{"compound": "wakefieldite (yttrium vanadate)", "system": "Ce substituting for Y, 1-in-6 replacement", "method": "HSE", "remark": "doubtful: it includes the strain energy of another functional's geometry", "energy of substitution [eV]": -0.26}
{"compound": "Rh2AgZn3(110) surface", "space_group": "P4/mmm, tetragonal", "system": "8.6 Å thin film", "method": "r²SCAN", "γ_surf [J/m2]": 1.56}